{"formula": "magnesium oxide", "sg": "Fm-3m, No. 225", "case": "lithium-nitrogen pair (Li_Mg–N_O), charge +1, spin 1/2, about C1 symmetry, nucleus: O with 5 Mg at 2.02 to 2.07 Å and 1 Li at 2.30 Å, 2.73 Å from the atom with the most spin", "xc": "DD-PBE0 on HSE06 geometries", "remark": "this charge is never the stable one", "isotropic ¹⁷O hyperfine coupling a [MHz]": -4.24, "axial ¹⁷O hyperfine coupling b (A∥ = a + 2b) [MHz]": -4.08, "quadrupole coupling eQVzz/h of ¹⁷O [MHz]": 1.10, "net spin on the atom (in its Voronoi cell) [electrons]": 0.021}
{"formula": "rutile SnO2", "sg": "P42/mnm", "case": "vacancy of Sn, net spin 1 μB at charge -1 and 2 μB at charge -2, in a metastable form at charge -1", "xc": "r2SCAN", "remark": "may be a broken-symmetry spin state; one charge is never the lowest (negative U); such energies were too low in their lab check", "vertical emission energy if radiative (electron capture at charge -1) [eV]": 0.44, "vertical photoionization energy (electron release from charge -2) [eV]": 1.36, "vertical emission energy if radiative (hole capture at charge -2) [eV]": 0.42, "vertical photoionization energy (hole release from charge -1) [eV]": 1.34}